Simulation summary

crystal; symmetry; case; method; remark; result
Si-Si bond cleavage in SiH(SiH₃)(OH)-SiH₃ (a cluster model of silicon) by F⁻ in aqueous solution; -; 3 further explicit waters, etchant at 1 mol/L, associative path; ωB97M-V/SMD//B3LYP-D4; "this method missed its lab check; rough, as its top isn't a saddle"; "gas-phase electronic term ΔE‡_gas of the Gibbs energy of activation at 25 °C -94.3 kJ mol⁻¹; continuum solvation component of the Gibbs free energy barrier at 25 °C 80.8 kJ mol⁻¹; zero-point energy contribution to the Gibbs free energy of activation at 25 °C 8.8 kJ mol⁻¹; thermal enthalpy correction to ΔG‡ (excluding ZPE) at 25 °C -4.1 kJ mol⁻¹; -TΔS term in the Gibbs free energy barrier at 25 °C 63.5 kJ mol⁻¹"
4H-SiC; P6₃mc, #186; Ge_C defect, 4H polytype, hexagonal (h) C site, charge +1, 1 unpaired electron, no free-carrier scattering, 1e20 defects/cm³, averaged over directions; PBEsol (partly with r2SCAN force constants) + T-matrix and Boltzmann transport; "the same calculation in r2SCAN missed its lab check on dopants that give free carriers; leaves out scattering by the defect's spin or reorientation; rough, as its electronic state depends on the k-points; sensitive to a small gap between the defect's levels"; κL (300 K, defect mass perturbation only) 192 W/mK
clean (110) facet of Mo; -; "MoOCl4 adsorbed on a full inhibitor layer of butanethiol (bound by BuSH → C4H9S* + ½ H2; 5.9 per nm²), less one molecule per cell,, 1.54 nm² cell"; transition-state theory on r2SCAN+rVV10; "not checked against measurements; the inhibitors move aside, over an unknown barrier; with estimated vibrations"; "activation energy for molecular desorption from the Arrhenius equation at 400 °C 4.89 eV; log10 of the prefactor of molecular desorption in s⁻¹ at 400 °C 17.6; log10 k_des (k_des in s⁻¹) for desorption of the intact molecule at 250 °C -29.6; log10 k_des (k_des in s⁻¹) for desorption of the intact molecule at 400 °C -19.0; log10 k_des (k_des in s⁻¹) for desorption of the intact molecule at 550 °C -12.4"
rhombohedral AlF₃; -; Ta_Al defect; r2SCAN with HSE06 band edges; "spin-orbit coupling matters here, and is left out; less sure for a partly filled d or f shell; the host's gap may be too narrow"; "(+1/0) donor level above the valence band 6.99 eV; (+1/0) donor level below the conduction band 3.53 eV; (0/−1) acceptor level above the valence band 9.21 eV; (0/−1) acceptor level below the conduction band 1.30 eV"
W; Im3̄m, #229; tungsten vacancy at the screw dislocation with b = 1/2⟨111⟩, Burgers vector 1/2⟨111⟩, line along ⟨111⟩, one defect per 8.2 Å of line; DFT-PBEsol; -; "distance of the lowest-energy site from the dislocation core centre 1.5 Å; percentage excess in Voronoi volume at its preferred site in the pristine core 3.4 %"
the gas-phase dissociation IrCp2⁻ → IrCp + Cp⁻; -; -; ωB97M-V//ωB97X-D3(BJ); not checked against measurements; dissociation energy (T = 0 K) 3.17 eV
low-density non-crystalline InGaZnO₄ (mass density 5.24 g/cm³); -; In atom (bonded to 5 O at 2.07 to 2.21 Å), defect-free, quenched sample 1; HSE06 on r2SCAN geometries; "such values missed their lab check, which had only other elements; a learned potential made the glass"; quadrupole coupling constant C_Q of ¹¹⁵In 296 MHz
amorphous SiO2 with 4.1 OH per nm²; -; band of the symmetric C-H stretch of CH3 bonded to N (2 modes per cell) at the reacting site after the step O-H* + O-Hf(NEtMe)3* → (O)2Hf(NEtMe)2* + HNEtMe (earlier: Hf(NEtMe)4 binds at O-H and loses NEtMe as HNEtMe), 1.5 nm² cell; DFT-PBEsol; "such values missed their lab check in r2SCAN+rVV10; one small patch, and a learned potential made the glass; the product may have lower forms"; harmonic freq. (intensity-weighted avg.) 2890 cm⁻¹
amorphous In-Ga-Zn-O (In:Ga:Zn = 5:1:6); -; "In atom (bonded to 5 O; 3.08 Å from the defect) at interstitial H (charge -1; as H on metal; nearest metals Zn at 1.7 Å, Zn at 1.7 Å, Ga at 2.8 Å, Zn at 3.0 Å and In at 3.1 Å)"; HSE06 on r2SCAN geometries; "such values missed their lab check, which had only other elements; a learned potential made the glass; usually not the lowest form at this charge"; quadrupole coupling constant C_Q of ¹¹⁵In -213 MHz
H₃O⁺-promoted acid hydrolysis of the Si–N bond at the SiF₂-NH unit of the silicon nitride model ring SiF₂NH(SiH₂NH)₂ in water; -; 3 further explicit waters, etchant at 1 mol/L, associative path; ωB97M-V/C-PCM//B3LYP-D4; "this method missed its lab check; the change with temperature is unreliable; ωB97M-V's Si-N barriers are far below those from measured etch rates"; "decadic logarithm of the Eyring–Polanyi rate per bond in s⁻¹ at 80 °C with etchant at 1 mol dm⁻³ 2.0; decadic logarithm of the Eyring–Polanyi rate per bond in s⁻¹ at 160 °C with etchant at 1 mol dm⁻³ 1.9"
t-phase Hf₀.₅Zr₀.₅O₂ (space group P42/nmc); -; clamped to the polar phase's (101) plane at -2% biaxial strain, in its own lowest orientation, one quasi-random Hf16Zr16O64 cell; r2SCAN+rVV10; -; "cell volume normalized per cation site 32.70 Å^3; mean in-plane stress (tensile positive) -7.4 GPa"
clean (0001) facet of Ru; -; "reaction Hf(NO3)4 → HfN4O12* (with its ring open) at a full inhibitor layer of acetic acid (bound by AcOH → C2H3O2* + ½ H2; 7.6 per nm²), less one molecule per cell,, 1.57 nm² cell"; optB88-vdW//r2SCAN+rVV10; not checked against measurements; reaction energy before product desorption, relative to the separated reactants -2.11 eV
monoclinic HfO₂(1̄11) hydroxylated to 2.3 bridged and 2.3 terminal OH groups/nm²; -; Co atom (bonded to 7 C, and to Hf of the surface) of intact adsorbed CoCp(CO)2, coverage 0.76 per nm²; HSE06 ΔSCF on r2SCAN+rVV10 geometries; "its lab check passed, but had no case like this; its calibration, in a metal, may not carry over; a bond of the surface opens; less sure for a transition metal in a compound"; Co 2p3/2 binding energy (referenced to the vacuum level of the adsorbate-free surface, calibrated to one measured line) 785.20 eV
neutral Na atom interacting with a neutral Tc atom in vacuum; -; lowest electronic state found, relative to the separate atoms; scalar-relativistic LDA; not checked against measurements; "two-body interaction energy at 1.8 Å separation 2.496 eV; two-body interaction energy at 2 Å separation 0.548 eV; two-body interaction energy at 2.2 Å separation -0.506 eV; two-body interaction energy at 2.4 Å separation -1.052 eV"
CuBe; Pm-3m; r2SCAN structure; r2SCAN + Boltzmann transport with a constant mean free path; this method missed its lab check; ordinary Hall coefficient for ωcτ ≪ 1 at 295 K (RH < 0 for electrons) 0.452 ×10⁻¹⁰ m³/C
reaction CFCl₃(g) → CCl₃(g) + F(g); -; -; r2SCAN-D4//ωB97X-D3(BJ); not checked against measurements; energy required to break the bond at T = 0 K 4.35 eV
H adatom overlayer on Si-terminated MoSi₂(112) (tetragonal phase); -; 1.24 nm² cell; optB88-vdW//rev-vdW-DF2; "not checked against measurements; the surface itself rearranges; at best metastable in rev-vdW-DF2; may be far too high, as forms that rebuild the surface were set aside"; average formation energy per adsorbate with respect to H₂ gas, 23.4 adsorbates/nm² 0.00 eV
gaseous TiO(OH); -; name: hydroxooxotitanium; ωB97M-V//ωB97X-D3(BJ); a ground state's spin is unsure; "Ti(3d) character of the attached electron's orbital at the anion's equilibrium geometry 84 %; proportion of the additional electron's orbital in the relaxed negative ion not described by the free atoms' occupied shells 10 %; r_rms (added-electron orbital, anion at its optimized geometry) 1.3 Å"
loss of H⁺ from [MoO₃F(H₂O)₂]⁻ to give [MoO₃F(OH)(H₂O)]²⁻ in aqueous solution; -; -; r2SCAN-D4/SMD//B3LYP-D4 with 12 explicit outer waters; "the same calculation in ωB97M-V/SMD missed its lab check; the method's mean absolute error on like measurements is 2.6 log units"; acid ionization constant (pK_a) at 25 °C 7.3
the reaction Ni(iPr-dad)2(g) + 2 SiH2I2(g) → NiSi2(s) + 2 CH3C(CH2)NH2(g) + 2 CH2CNH(g) + 3 C2H4(g) + 4 HI(g); -; iPr-dad: 1,4-diisopropyl-1,4-diazabutadiene; optB88-vdW//rev-vdW-DF2; this method missed its lab check, putting depositions too far uphill; "electronic energy of reaction 8.05 eV; free energy change of the reaction at 200 °C, 1 bar of each gas 1.06 eV; free energy change of the reaction at 300 °C, 1 bar of each gas -0.25 eV; free energy change of the reaction at 400 °C, 1 bar of each gas -1.54 eV"
gas-phase reaction SiCl(CH₃)₃ + N₂H₄ → Si(CH₃)₃(NHNH₂) + HCl; -; -; ωB97M-V//ωB97X-D3(BJ); -; "ΔH of reaction at 298 K 52.9 kJ mol⁻¹; reaction Gibbs free energy (T = 100 °C, p = 1 bar) 54.1 kJ mol⁻¹; reaction Gibbs free energy (T = 200 °C, p = 1 bar) 54.4 kJ mol⁻¹; reaction Gibbs free energy (T = 300 °C, p = 1 bar) 54.6 kJ mol⁻¹; reaction Gibbs free energy (T = 400 °C, p = 1 bar) 54.6 kJ mol⁻¹"
gaseous CFCl2I; -; name: dichlorofluoroiodomethane; ωB97M-V without VV10//ωB97X-D3(BJ); not checked against measurements; isotropic static electronic polarizability 11.4 Å^3
interstitial H in amorphous Ga-Zn oxide (Ga:Zn = 1:5); -; 150-atom sample no. 3; HISS; "a learned potential made the glass; the activation energy is too high, to judge by measurements"; long-range diffusion barrier relative to the most stable site, q = +1 1.28 eV
the product complex of the gas-phase protolysis MoCp(CO)2(NO) + CH3OH → Mo(CH3O)(CO)2(NO) + CpH; -; singlet; ωB97X-D3(BJ); -; "separation of the hydrogen and carbon atoms between which the reaction forms a bond 1.11 Å; MBO of the H–C bond that forms in the reaction 0.91"